Calculated properties

compound & space group & method & O K-edge XLD [Mb] & energy of the first O K-edge peak below the conduction band minimum (BSE) [eV] \\
\hline
delafossite CuRhO2 & R-3m & BSE on r2SCAN & 2.07 & -0.1 \\
Dy3SbO3 & C2/m & BSE on r2SCAN & 2.28 & 0.3 \\
PKU-5 (Al4B6O15) & - & BSE on r2SCAN & 1.37 & 2.8 \\
monoclinic Ag2TiO3 & C2/c & BSE on r2SCAN & 1.81 & -0.2 \\
monoclinic K3CaHP2O8 & C2/m & BSE on r2SCAN & 2.05 & 0.3 \\